DFT results

interstitial O at the coincidence interface of Al3Sc(111) with N-terminated wurtzite AlN(000-1) (one solute atom per 1.16 nm², matched at 4:13 surface cells, rotated by 13.9°, AlN strained by 3.2% and 3.2%) was studied in r2SCAN (remark: not checked against measurements; an idealized interface, with no sites tried inside the AlN), where its interstitial segregation energy from bulk Al3Sc at the lowest-energy segregation site (negative if exothermic) equals -1.88 eV.